Computed values

GGA-PBEsol predicts that the (110) face of B2 RuTi (8.7 Å film) has an average DOS within approximately ±0.2 eV of the Fermi level of 0.728 states/eV per atom.